DFT results

We ran rVV10 on Pt5Se6Te4 in P3m1 (at 1 GPa) (remark: without LO-TO splitting) and found that its highest-frequency Γ mode without LO–TO splitting is 190 cm-1.